Pt3Pd4 (R3); HSE06 hybrid DFT; lowest Γ-point phonon frequency excluding acoustic modes (imaginary reported as negative) 93.00 cm-1